DFT results

Cu6 In1 Li1 (P-6m2, No. 187) / r2SCAN / density 8.090 g/cm³ / mean distance to the nearest neighbour 2.568 Å / lattice constant a 5.284 Å / lattice constant c 4.271 Å / mean distance from the Li site to its 12 nearest neighbours 2.641 Å
Hf1 S4 Sn1 (P-3m1, No. 164) / r2SCAN+D3(BJ) / density 5.194 g/cm³ / mean distance to the nearest neighbour 2.554 Å / lattice constant a 3.644 Å / lattice constant c 11.83 Å / mean distance from the Sn site to its 6 nearest neighbours 2.565 Å
C1 Si1 (P4_2/mnm, No. 136) / r2SCAN / density 3.098 g/cm³ / mean distance to the nearest neighbour 1.859 Å / lattice constant a 5.287 Å / lattice constant c 3.075 Å / shortest distance from Si to another atom 1.859 Å; vs experimental value: C1 Si1 (phase not stated): density 3.17 g/cm³ (298 K, synthetic)
Ca1 Hf2 O7 Zr1 (C2, No. 5) / r2SCAN / density 5.889 g/cm³ / mean distance to the nearest neighbour 2.000 Å / lattice constant a 6.846 Å / lattice constant b 9.189 Å / lattice constant c 5.452 Å / β of the conventional cell 99.22 °
Al1 Ca1 Co3 Zn1 (P2/m, No. 10) / r2SCAN / density 5.627 g/cm³ / mean distance to the nearest neighbour 2.516 Å / lattice constant a 5.042 Å / lattice constant b 3.938 Å / lattice constant c 5.184 Å / β of the conventional cell 117.6 °
Pd2 W1 (Immm, No. 71) / PBEsol / density 15.04 g/cm³ / mean distance to the nearest neighbour 2.708 Å / lattice constant a 2.741 Å / lattice constant b 3.915 Å / lattice constant c 8.162 Å / mean distance from the Pd site to its 12 nearest neighbours 2.744 Å
Ca1 K2 P4 Rb2 Sr3 (Fmm2, No. 42) / r2SCAN / density 2.620 g/cm³ / mean distance to the nearest neighbour 3.068 Å / lattice constant a 10.59 Å / lattice constant b 10.59 Å / lattice constant c 15.29 Å / mean distance from the P site to its first shell of neighbours 3.170 Å
Br1 Fr1 I2 Na2 (Cm, No. 8) / r2SCAN / density 4.297 g/cm³ / mean distance to the nearest neighbour 3.251 Å / lattice constant a 25.66 Å / lattice constant b 4.695 Å / lattice constant c 8.155 Å / β of the conventional cell 108.5 °
CdHgZn3Te5 (R3m) / r2SCAN / density 6.104 g/cm³ / mean distance to the nearest neighbour 2.686 Å / lattice constant a 4.438 Å / lattice constant c 54.88 Å / mean distance from the Te site to its 4 nearest neighbours 2.729 Å
Ge1 Pb3 Se8 (P2/m, No. 10) / rVV10 / density 6.799 g/cm³ / mean distance to the nearest neighbour 2.874 Å / lattice constant a 7.474 Å / lattice constant b 4.109 Å / lattice constant c 10.63 Å / β of the conventional cell 97.39 °
Ca2 Ge3 Mg2 Si3 (Pm, No. 6) / r2SCAN / density 3.099 g/cm³ / mean distance to the nearest neighbour 2.561 Å / lattice constant a 6.747 Å / lattice constant b 4.185 Å / lattice constant c 8.177 Å / β of the conventional cell 90.28 °
Cu6MgAl (P-6m2) / r2SCAN / density 7.218 g/cm³ / mean distance to the nearest neighbour 2.560 Å / lattice constant a 5.200 Å / lattice constant c 4.249 Å / mean distance from the Mg site to its 12 nearest neighbours 2.616 Å